We ran r2SCAN + Kubo-Greenwood on PBEsol geometries on a random distribution of Ru on the Ta sublattice of Ta (Im-3m) (3.0 defects per 100 lattice sites, static lattice, directionally averaged) and found that its residual (zero-temperature) resistivity is 5.2 uOhm cm and its ρ_res/c (c = defect concentration) is 1.7 μΩ cm per % of sites.